Compound & Symmetry & Case & measured & Functional & Remark & Computed band gap Eg [eV] \\
\hline
AlAuTi & No. 187 & (11-20) slab, 4.3 Å slab & - & r2SCAN+SOC & - & 0.00 \\
K2NaNbO4 & No. 82 & (100) slab, 14.3 Å slab & - & HSE & - & 4.67 \\
ScTi2Ru3 & P4/mmm & - & - & GGA-PBEsol & - & 0.00 \\
strontium sulfite & No. 11 & - & - & HSE06@PBE & - & 5.97 \\
F9Pd2Pt & No. 150 & - & - & r2SCAN-L & - & 0.00 \\
HfIr2Mn & No. 225 & (110) slab, 4.4 Å slab & - & GGA-PBEsol & - & 0.00 \\
PbRh2Sn3 & No. 42 & - & - & HSE & - & 0.00 \\
NbNi & No. 123 & (101) slab, 13.2 Å slab & - & BEEF-vdW & - & 0.00 \\
CaLa2RhS4O2 & P-1 & - & - & HSE & doubtful: the cells may be in different spin or electronic states, so their differences needn't come from the stated change & 0.00 \\
BiTe3Y4 & No. 139 & (100) slab, 6.1 Å slab & - & HSE12s & - & 0.00 \\
AuBaMg2Pt & No. 107 & (100) slab, 6.6 Å slab & - & HSE & - & 0.00 \\
RuAsSe & P21/c & (001) surface, 14.1 Å film & - & HISS & - & 0.00 \\
BaMnO6Pt & No. 149 & (11-20) slab, 5.1 Å slab & - & r²SCAN & - & 0.63 \\
Al2Ba3Ge2 & No. 71 & (100) slab, 10.8 Å slab & - & r²SCAN & - & 0.00 \\
Cl4F2KRe & No. 139 & - & - & TM & - & 0.00 \\
ordered PdSe0.5Te1.5 & No. 4 & - & - & r2SCAN+rVV10 & - & 0.00 \\
CuIn3La3Pt2 & No. 189 & (10-10) slab, 6.7 Å slab & - & HSE & - & 0.00 \\
CuMnSe3Sr & No. 11 & - & - & HISS & - & 0.00 \\
Sc4CSe3 & I4/mmm & - & - & r2SCAN+rVV10 & - & 0.00 \\
GeO8Zn6 & No. 225 & - & - & HSE & - & 3.11 \\
lead selenide & No. 12 & - & PbSe (phase not stated): band gap 0.26 eV (298 K, direct, at L, optical absorption) & rVV10 & - & 0.00 \\
ClCsF2 & No. 58 & (010) slab, 7.6 Å slab & - & HSE & - & 5.99 \\
GeS2Sc5Se3 & No. 8 & - & - & HSE12s & - & 0.00 \\
Pt3Pd2Cu & P-3m1 & - & - & HSE & - & 0.00 \\
BaGa2Se4 & Cccm & - & - & r2SCAN+D3(BJ) & - & 2.24 \\
AlOSc3 & No. 47 & - & - & BEEF-vdW & - & 0.00 \\
ordered W0.75Mo0.25C & No. 44 & (100) slab, 5.8 Å slab & - & r²SCAN & - & 0.00 \\
AlInN3Sc & No. 15 & (010) slab, 9.3 Å slab & - & HISS & - & 1.19 \\
AlGa3Pd3Sr2Zn & No. 8 & - & - & HSE & - & 0.00 \\
Br5ClLi4Rb2 & No. 5 & - & - & vdW-DF-cx & - & 4.50 \\
AgBiSr2 & No. 225 & (110) slab, 8.4 Å slab & - & TM & - & 0.00 \\
PtS9SeSn4 & No. 8 & 2D form, 2L & - & HSE06+D3(BJ) & - & 2.34 \\